First-principles data

Sr₄FeSnO₈ (P4/mmm, tetragonal)
functional: r²SCAN+U
net moment: 0.29 μB/atom

HfNbO₄ (Cmmm, orthorhombic)
functional: DFT (r2SCAN)
net moment: 0.00 μB/atom